Simulation summary

## decomposition of adsorbed CH3C to adsorbed CH3 and adsorbed atomic carbon on the Rh(100) surface
harmonic transition-state theory on optB88-vdW//rev-vdW-DF2 results
remark: the same calculation in rev-vdW-DF2 missed its lab check on barriers
log10 of the forward rate constant in s⁻¹ (200 °C): 0.8
log10 of the forward rate constant in s⁻¹ (300 °C): 3.0
log10 of the forward rate constant in s⁻¹ (400 °C): 4.5
log10 of the backward rate constant in s⁻¹ (300 °C, per site at unit coverages): 4.4

## reaction Ru(CH3C(O)CHC(CH2)O)(acac)(CO)2* → Ru(acac)(CO)2* + CH3C(O)CHC(CH2)O* on Ru(0001), acac: acetylacetonate
harmonic transition-state theory on r2SCAN+rVV10//rev-vdW-DF2 results
remark: the same calculation in rev-vdW-DF2 missed its lab check on barriers; the barrier may be far too high, as the top wasn't joined to the reactant; no saddle, as the path falls straight to the products
log10 of the forward rate constant in s⁻¹ (200 °C): 6.7
log10 of the forward rate constant in s⁻¹ (300 °C): 7.7
log10 of the forward rate constant in s⁻¹ (400 °C): 8.5